## Hf2Pt2Se3Te5 in P1, V substituting for Pt (site 2 of 2), 1 in 4
HSE06 results
N(E) within ~0.4 eV of E_F: 0.180 states/eV per atom
near-E_F spin polarization: 18.86 %
M_tot per cell: 1.493 μ_B
maximum site-projected spin moment: 1.863 μ_B

## Cu2ZnSnSe2Te2 in Fmm2, neutral Zn-on-Cu antisite, 32-atom cell
r²SCAN results
N(E) within ~0.4 eV of E_F: 0.192 states/eV per atom

## GeSi6C in #160, Ga_{Ge}, site fraction 1/4
HSE06 results
N(E) within ~0.4 eV of E_F: 0.103 states/eV per atom

## ordered Zr0.75Ti0.25Te3 in #8
HSEsol results
N(E) within ~0.4 eV of E_F: 0.217 states/eV per atom

## NbVF6 in #225, Mo_{Nb}, site fraction 1/4
r2SCAN+rVV10 results
remark: not the ground state
N(E) within ~0.4 eV of E_F: 0.430 states/eV per atom
near-E_F spin polarization: 99.99 %
M_tot per cell: 17 μ_B
maximum site-projected spin moment: 2.134 μ_B

## Y4InSnC2 in P-6m2, neutral In interstitial, 32-atom cell
PBEsol results
N(E) within ~0.4 eV of E_F: 0.461 states/eV per atom

## Hf6RuAl2 in #189, neutral Ru_{Hf} (13-fold site), cell size N_atoms = 27
MS-PBEl results
N(E) within ~0.4 eV of E_F: 0.884 states/eV per atom

## Hf4CN3 in #123, neutral V_{N} (site 1 of 2), cell size N_atoms = 32
HSEsol results
N(E) within ~0.4 eV of E_F: 0.261 states/eV per atom

## PdIn in Pm-3m
LDA results
N(E) within ~0.4 eV of E_F: 0.346 states/eV per atom

## AlB2 in P6/mmm, Ag substituting for Al, 1 in 24
r²SCAN results
N(E) within ~0.4 eV of E_F: 0.121 states/eV per atom

## HfTiZn2 in Fm-3m, Hg substituting for Zn, 1 in 16
r²SCAN results
N(E) within ~0.4 eV of E_F: 0.571 states/eV per atom

## Hf2NbAg in P4/mmm, neutral Hf-on-Nb antisite, 32-atom cell
HSE06 results
N(E) within ~0.4 eV of E_F: 0.836 states/eV per atom

## VNb2TaC4 in #123, W_{Nb}, site fraction 1/8
HSE06 results
remark: doubtful: the cells may differ in a second way, such as a distortion that only some of them made, so their differences needn't come from the stated change
N(E) within ~0.4 eV of E_F: 0.342 states/eV per atom

## YZnNiGe2 in #119, Zr_{Y}, site fraction 1/5
PBEsol results
N(E) within ~0.4 eV of E_F: 0.254 states/eV per atom

## ordered Ta1.5Nb2.5C3Si in #156
WC results
remark: doubtful
N(E) within ~0.4 eV of E_F: 0.393 states/eV per atom

## Zr2PdAl3 in #166, zirconium-site vanadium, site fraction 1/8
PBEsol results
N(E) within ~0.4 eV of E_F: 0.770 states/eV per atom
near-E_F spin polarization: -8.45 %
M_tot per cell: 3.43 μ_B
maximum site-projected spin moment: 2.149 μ_B

## LaPtSi2 in #15, Ge_{Si} (3-fold site), site fraction 1/16
r²SCAN results
N(E) within ~0.4 eV of E_F: 0.344 states/eV per atom

## FeGa in #166, Bi_{Fe} (site 1 of 3), site fraction 1/13
r²SCAN results
N(E) within ~0.4 eV of E_F: 0.496 states/eV per atom
near-E_F spin polarization: -36.83 %
M_tot per cell: 28.53 μ_B
maximum site-projected spin moment: 2.631 μ_B

## Nb3WMo6 in P21/m
PBEsol results
N(E) within ~0.4 eV of E_F: 0.523 states/eV per atom
Hill-averaged shear modulus G_H: 114.5 GPa
E_Hill: 298.8 GPa
Hill-averaged Poisson ratio: 0.305
longitudinal sound velocity v_l (polycrystalline): 6.140 km s⁻¹
shear sound speed (polycrystalline): 3.253 km s⁻¹

## La2Zn3InAl4 in #115
vdW-DF3-opt1 results
N(E) within ~0.4 eV of E_F: 0.284 states/eV per atom

## MgMnIn4S8 in R3m, Ga substituting for In (4-fold site), 1 in 8
MS0 results
remark: not the ground state
N(E) within ~0.4 eV of E_F: 0.083 states/eV per atom
near-E_F spin polarization: 94.22 %
M_tot per cell: 9.985 μ_B
maximum site-projected spin moment: 4.405 μ_B

## Cd3Y4Ag in #123
PBEsol results
N(E) within ~0.4 eV of E_F: 0.947 states/eV per atom

## Sn4Ge3 in P1
HISS results
N(E) within ~0.4 eV of E_F: 0.037 states/eV per atom

## La3Pd4 in #148, neutral V_{Pd} (site 1 of 3), cell size N_atoms = 28
r²SCAN results
N(E) within ~0.4 eV of E_F: 0.630 states/eV per atom